DFT results

crystal & method & shortest bond from adsorbate C to surface Ni [Å] & longest C-C bond length within the adsorbate [Å] \\
\hline
adsorbed cyclo[C(CH$_{2}$CH$_{3}$)CH$_{2}$CH$_{2}$CH$_{2}$CH] on the Ni-terminated δ-Ni$_{2}$Si(100) surface (axes b < a < c) & rev-vdW-DF2 & 2.08 & 1.54 \\